We ran MACE-MPA-0 (machine-learned potential) on Ca4OSe3 in Pm-3m (remark: doubtful: the cell and its end members may not have kept one structure) and found that its enthalpy of mixing ΔH_mix from the Fm-3m end members CaSe and CaO is 253.8 meV/atom.